Simulation summary

layered hexagonal (held flat) Al0.67Sc0.33N with Mg on 4.17% of the cation sites and Hf on 4.17% of the cation sites, stress-free, one quasi-random Al28Sc16Hf2Mg2N48 cell; r2SCAN+rVV10 (remark: not checked against measurements); lattice constant a: 3.460 Å; lattice constant c: 4.314 Å
Al0.75Sc0.25N, layered hexagonal, buckling suppressed by constraint, cation-site dopants Mg (8.33%) and Si (8.33%), zero stress, one Al28Sc12Si4Mg4N48 special quasirandom structure (SQS); LDA (remark: not checked against measurements); lattice constant a: 3.382 Å; lattice constant c: 4.201 Å
La/H co-substituted polar orthorhombic Hf0.5Zr0.5O2, La at 3.12% of the cation sublattice and H at 1.56% of the anion sublattice, zero stress, one Zr16Hf15LaO63H special quasirandom structure (SQS); HSE06 (remark: not checked against measurements); lattice constant a: 5.269 Å; lattice constant b: 5.063 Å; lattice constant c: 5.091 Å
anatase TiO2 co-doped with 1 Bi on Ti and 1 F on O sites per 16 formula units, relaxed to zero stress, lowest-energy configuration sampled, SG P1, axes as in ideal anatase, a ≤ b; r2SCAN+rVV10 (remark: not checked against measurements; functionals give different space groups); lattice constant a: 3.781 Å; lattice constant b: 3.802 Å; lattice constant c: 9.850 Å; volume per formula unit: 35.41 Å³; largest deviation of a cell angle from 90°: 0.2 degrees
NaCl-type CaO with 1 Zn substituted for Ca per 16 formula units, zero stress, Im-3m, pseudocubic axes a ≤ b ≤ c; LDA (remark: not checked against measurements; functionals give different space groups); lattice constant a: 4.677 Å; lattice constant b: 4.677 Å; lattice constant c: 4.677 Å; volume per formula unit: 25.58 Å³
8-formula-unit perovskite BaZrO3 cell containing 2 In in place of Zr and 1 vacant O site, most stable configuration found, relaxed to zero stress, Pmm2, apc ≤ bpc ≤ cpc; LDA (remark: not checked against measurements); lattice constant a: 4.134 Å; lattice constant b: 4.144 Å; lattice constant c: 4.156 Å; volume per formula unit: 71.20 Å³; mean bond angle at the anions that join octahedra: 169.6 degrees
CuAl2 [I4/mcm], C16 structure; PBEsol; lattice constant a: 5.997 Å; lattice constant c: 4.826 Å; vs observed: a = 6.063, c = 4.872 Å (CuAl2 type (tI12))
(Ca, Zr)-codoped Al0.75Sc0.25N in the rocksalt structure (8.33% and 8.33% of cation sites, respectively), zero stress, one Al28Sc12Zr4Ca4N48 special quasirandom structure (SQS); LDA (remark: not checked against measurements); lattice constant a: 4.263 Å
zinc blende Al0.75Sc0.25N:As with As on 8.33% of anion sites, zero stress, one Al36Sc12N44As4 special quasirandom structure (SQS); LDA (remark: not checked against measurements); lattice constant a: 4.543 Å
zinc blende AlN with Li on 8.33% of the cation sites and V on 8.33% of the cation sites, stress-free, one quasi-random Al40Li4V4N48 cell; PBEsol (remark: not checked against measurements; an electronic state is unsure); lattice constant a: 4.393 Å
polar orthorhombic (Pca21) Hf0.5Zr0.5O2 with Y on 3.12% of the cation sites and P on 3.12% of the cation sites, stress-free, one quasi-random Hf15Zr15YPO64 cell; r2SCAN+rVV10 (remark: not checked against measurements); lattice constant a: 5.266 Å; lattice constant b: 5.047 Å; lattice constant c: 5.083 Å
ZnO, layered hexagonal, buckling suppressed by constraint, cation-site dopants Na (25%) and Al (25%), zero stress, one Zn24Na12Al12O48 special quasirandom structure (SQS); r2SCAN (remark: not checked against measurements); lattice constant a: 3.493 Å; lattice constant c: 4.295 Å
Sc-doped wurtzite ZnO with Sc on 12.5% of cation sites and charge-compensating vacancies on 6.25% of cation sites, zero stress, one Zn39Sc6O48 special quasirandom structure (SQS); r2SCAN; lattice constant a: 3.286 Å; lattice constant c: 5.118 Å
Hf-doped layered hexagonal ZnO with charge-compensating cation vacancies (Hf on 4.17%, vacancies on 4.17% of cation sites), layers held flat, zero stress, one Zn44Hf2O48 special quasirandom structure (SQS); LDA (remark: not checked against measurements); lattice constant a: 3.383 Å; lattice constant c: 4.425 Å
perovskite (CaTiO3)_8 containing 2 Ca-site Sr and 2 Ti-site Hf, Cc (No. 9), one stress-free SQS cell, pseudocubic setting with a ≤ b ≤ c; LDA (remark: not checked against measurements); lattice constant a: 3.825 Å; lattice constant b: 3.825 Å; lattice constant c: 3.884 Å; volume per formula unit: 56.84 Å³
polar orthorhombic (Pca21) ZrO2 with La on 6.25% of the cation sites and Cl on 3.12% of the anion sites, stress-free, one quasi-random Zr30La2O62Cl2 cell; HSE06 (remark: not checked against measurements); lattice constant a: 5.336 Å; lattice constant b: 5.126 Å; lattice constant c: 5.150 Å
layered hexagonal (held flat) GaN with Zn on 16.7% of the cation sites and Ti on 16.7% of the cation sites, clamped to the wurtzite phase's (0001) plane at -2% biaxial strain, one quasi-random Ga32Zn8Ti8N48 cell; r2SCAN+rVV10 (remark: not checked against measurements); lattice constant a: 3.145 Å; lattice constant c: 5.192 Å
layered hexagonal (held flat) GaN with In on 16.7% of the cation sites, clamped to the wurtzite phase's (0001) plane at +2% biaxial strain, one quasi-random Ga40In8N48 cell; r2SCAN (remark: not checked against measurements); lattice constant a: 3.309 Å; lattice constant c: 5.000 Å
Y/H co-substituted polar orthorhombic HfO2, Y at 6.25% of the cation sublattice and H at 3.12% of the anion sublattice, zero stress, one Hf30Y2O62H2 special quasirandom structure (SQS); r2SCAN (remark: not checked against measurements); lattice constant a: 5.256 Å; lattice constant b: 5.044 Å; lattice constant c: 5.080 Å
ZnO, layered hexagonal, buckling suppressed by constraint, cation-site dopants Na (4.17%) and Y (4.17%), zero stress, one Zn44Na2Y2O48 special quasirandom structure (SQS); LDA (remark: not checked against measurements); lattice constant a: 3.408 Å; lattice constant c: 4.437 Å
BaTiO3 perovskite, 1 Ba replaced by K and 1 Ti replaced by Ta, 8 formula units, monoclinic Cm, one special quasirandom structure, stress-free, pseudocubic axes a ≤ b ≤ c; LDA (remark: not checked against measurements); lattice constant a: 3.953 Å; lattice constant b: 3.953 Å; lattice constant c: 3.954 Å; volume per formula unit: 61.78 Å³; mean bond angle at the anions that join octahedra: 174.2 degrees; largest deviation of a cell angle from 90°: 0.1 degrees
wurtzite GaN alloyed with Ca and Nb at 8.33% and 4.17% of the cation sites, respectively, zero stress, one Ga42Ca4Nb2N48 special quasirandom structure (SQS); r2SCAN+rVV10 (remark: not checked against measurements); lattice constant a: 3.240 Å; lattice constant c: 5.221 Å
(Zn, Ge)-codoped AlN in the rocksalt structure (8.33% and 8.33% of cation sites, respectively), zero stress, one Al40Zn4Ge4N48 special quasirandom structure (SQS); r2SCAN (remark: not checked against measurements); lattice constant a: 4.075 Å
perovskite BaZrO3 with 1 Y_Zr and 1 Ta_Zr substitutions in 8 formula units, lowest-energy configuration found, zero stress, space group P4/m, pseudocubic axes with a ≤ b ≤ c; r2SCAN+rVV10 (remark: not checked against measurements); lattice constant a: 4.190 Å; lattice constant b: 4.190 Å; lattice constant c: 4.214 Å; volume per formula unit: 74.00 Å³; mean bond angle at the anions that join octahedra: 173.6 degrees
AlN, layered hexagonal, buckling suppressed by constraint, cation-site dopants Zn (8.33%) and Hf (8.33%), film constrained in plane to the (0001) net of the wurtzite phase, equibiaxial strain -2%, alloy modeled by one Al40Zn4Hf4N48 SQS; PBEsol (remark: not checked against measurements); lattice constant a: 3.106 Å; lattice constant c: 4.648 Å
wurtzite AlN with As on 2.08% of the anion sites, stress-free, Al48N47As cell; LDA (remark: not checked against measurements); lattice constant a: 3.106 Å; lattice constant c: 4.974 Å
Ti-substituted Zn0.67Mg0.33O in the zinc blende structure, 4.17% of cation sites, charge-balanced by empty cation sites (4.17% of cation sites), zero stress, one Zn28Mg16Ti2O48 special quasirandom structure (SQS); PBEsol (remark: not checked against measurements); lattice constant a: 4.568 Å
(Li, Y)-codoped ZnO in the rocksalt structure (16.7% and 16.7% of cation sites, respectively), zero stress, one Zn32Li8Y8O48 special quasirandom structure (SQS); r2SCAN (remark: not checked against measurements); lattice constant a: 4.370 Å
niobium carbide [Fm-3m]; PBEsol; lattice constant a: 4.451 Å; vs observed: a = 4.471 Å (cubic)
Y-substituted AlN (layered hexagonal, no buckling allowed, 8.33 cation% Y in total, packed plane by plane into adjoining basal planes), σ = 0, Al44Y4N48 supercell; r2SCAN+rVV10 (remark: not checked against measurements); lattice constant a: 3.359 Å; lattice constant c: 4.227 Å
layered hexagonal (held flat) GaN with Zn on 16.7% of the cation sites and Hf on 16.7% of the cation sites, clamped to the wurtzite phase's (0001) plane at 0% biaxial strain, one quasi-random Ga32Zn8Hf8N48 cell; r2SCAN+rVV10 (remark: not checked against measurements); lattice constant a: 3.259 Å; lattice constant c: 4.993 Å
Hf0.5Zr0.5O2 (polar orthorhombic Pca2₁) doped with Tb on 18.8% of the cation sublattice and charge-balanced by vacancies on 4.69% of O sites, zero stress, one Hf13Zr13Tb6O61 special quasirandom structure (SQS); HSE06 (remark: not checked against measurements; the polar phase is strongly distorted; a more distorted form of the stress-free polar phase is lower); lattice constant a: 5.260 Å; lattice constant b: 5.141 Å; lattice constant c: 5.154 Å